When O₈P₂SbV [No. 11] (at 300 K) is calculated with r²SCAN+U, the cubic forces at classical thermal displacements percent of harmonic is 14, the four phonon percent of heat carrying phonons scattering is 13 and the tunnelling percent of conductivity is 9.